H interstitial near where pseudomorphic Al0.25Ga0.75N meets the (0001) face of GaN, 5.0 Å into the Al0.25Ga0.75N from interface 1, the Ga face, (0001), of GaN against Al0.25Ga0.75N, bonded to 1 N at charge +1, bonded to 1 Al + 2 Ga at charge -1 | DFT-HSE06 (remark: one site in one model; a metastable level; this method missed its lab check) | E_T,vert(0→-1) − E_V(GaN): 3.11 eV | E(q = -1, geometry of q = 0) − E(q = -1, relaxed geometry): 1.14 eV | E_T,vert(-1→0) − E_V(GaN): 1.00 eV | E(q = 0, geometry of q = -1) − E(q = 0, relaxed geometry): 0.97 eV | mass-weighted displacement ΔQ between charge states 0 and -1: 2.0 amu^½ Å
N vacancy near the interface of SiO2 on the polar faces of GaN, 1.3 Å into the GaN from interface 1 (Ga-face (0001) GaN against SiO2), site bonded to 4 Ga | DFT-HSE06 (remark: one site in one model; one charge is only metastable; the defect moves or rebonds away from this site; includes a wider rearrangement of the stack; this method missed its lab check; includes rebonding) | E_T,vert(-2→-1) − E_V(GaN): 3.05 eV | E(q = -1, geometry of q = -2) − E(q = -1, relaxed geometry): 1.29 eV | mass-weighted displacement ΔQ between charge states -1 and -2: 21.8 amu^½ Å